AlMn3Ta2 [Cmmm] was studied in rVV10 (remark: doubtful: it includes the strain energy of another functional's geometry), where its formation energy equals -0.27 eV per atom. Within OFR2, In2CuAu2Co [P3m1] (remark: doubtful: it includes the strain energy of another functional's geometry) is found to have a formation energy of 0.08 eV per atom. Within mBEEF, SnCa2O4 [Pnma] (remark: doubtful: it includes the strain energy of another functional's geometry) is found to have a formation energy of -2.63 eV per atom. HgNa [Pm-3m] was studied in DFT (r2SCAN), where its formation energy equals -0.27 eV per atom. When HgNa (Cmcm) is measured, the formation enthalpy is -43 kJ/mol (298 K). AgLaKFrCl6 [F-43m] was studied in SCAN, where its formation energy equals -2.10 eV per atom. Within N12, Pt5SSe4Te5 [P3m1] (remark: doubtful: it includes the strain energy of another functional's geometry) is found to have a formation energy of -0.31 eV per atom. Within DFT-PBEsol, Al5NiCo4 [P4/mmm] is found to have a formation energy of -0.62 eV per atom. Mo3Ta [Fm-3m] was studied in RPA@r2SCAN, where its formation energy equals -0.12 eV per atom. Within hybrid DFT (HSE06), Hg2KPSe4 [I222] is found to have a formation energy of -0.42 eV per atom. Within rSCAN, MoTi3N4 [R-3m] (remark: doubtful: it includes the strain energy of another functional's geometry) is found to have a formation energy of -1.57 eV per atom. Within PBEsol+D3, C23H11F5Se2S2 [P-1] is found to have a formation energy of -0.09 eV per atom. MnCr2SnO6 [R3] was studied in TPSS (remark: doubtful: it includes the strain energy of another functional's geometry), where its formation energy equals -1.82 eV per atom.